{"compound": "Cs2AuCdAlSiP4", "space_group": "P2", "method": "r2SCANh", "net moment [μB/atom]": 0.00}
{"compound": "LaFeC", "space_group": "P42/mmc", "method": "r²SCAN", "net moment [μB/atom]": 0.00}
{"compound": "CsPt2As3", "space_group": "R-3m", "method": "r²SCAN", "net moment [μB/atom]": 0.00}
{"compound": "RuCo3B5", "space_group": "No. 141", "method": "r²SCAN", "remark": "the magnetic order is undecided", "net moment [μB/atom]": 0.00}
{"compound": "KGeNbO5", "space_group": "No. 14", "method": "r²SCAN", "net moment [μB/atom]": 0.00}
{"compound": "Mo3O7F2", "space_group": "No. 63", "method": "r²SCAN", "net moment [μB/atom]": 0.00}
{"compound": "Al17Ga3Mo4", "space_group": "No. 155", "method": "r²SCAN", "net moment [μB/atom]": 0.00}
{"compound": "Sc2CSe", "space_group": "No. 166", "method": "r²SCAN", "net moment [μB/atom]": 0.00}